Calculated properties

Crystal & Space group & System & Functional & Remark & Result \\
\hline
zinc-blende gallium monoarsenide & No. 216 & (Be$_{\mathrm{Ga}}$–N$_{\mathrm{As}}$) defect complex, net charge -1 e & r2SCAN & such values missed their lab check, which had only other elements; one k-point can split like atoms by about 0.3 eV & initial-state Ga 2p binding-energy shift from the perfect crystal (mean over 3 atoms 2.5 Å from the defect's centre) 0.25 eV; initial-state Ga 2p binding-energy shift from the perfect crystal (mean over 5 atoms 4.2 Å from the defect's centre) -0.35 eV \\
amorphous In-Zn-O with In:Zn = 1:5 & - & O atom (bonded to 1 In and 3 Zn; 2.66 Å from the defect) at an O vacancy with one H 2.6 Å away (charge +1; as H on metal; the missing O was bonded to 1 In and 3 Zn; the metals nearest to the vacant site are Zn at 2.4 Å, Zn at 2.6 Å, Zn at 2.7 Å, In at 2.9 Å and Zn at 3.1 Å) & r2SCAN & such values missed their lab check; a learned potential made the glass; includes a lasting rearrangement of the glass & quadrupole coupling C_Q of ¹⁷O 1.69 MHz; field-gradient asymmetry η 0.36 \\
oxygen dangling bond (two aluminum neighbors) with added hydrogen close to the interface of amorphous Al$_2$O$_3$ on single-layer MoS$_2$ & - & 1.3 Å deep in a-Al$_2$O$_3$, measured from interface 1 & r2SCAN+rVV10 & one site in one model; the defect moves or rebonds away from this site; a lower structure may be missing; not checked against measurements & passivation reaction energy (negative if exothermic) exchanging atoms with H2 molecules (Fermi level at mid-gap of monolayer MoS2) -1.88 eV \\
beta-gallium sesquioxide & No. 12 & (N$_{\mathrm{O}}$–S$_{\mathrm{O}}$) defect complex, charge -1, on the O site with 4 Ga at 1.87 to 2.07 Å and the O site with 3 Ga at 1.84 to 1.94 Å, atom: N with 4 Ga at 1.85 to 1.99 Å, part of the defect & r2SCAN & - & Bader charge of N (ground state) -1.58 e \\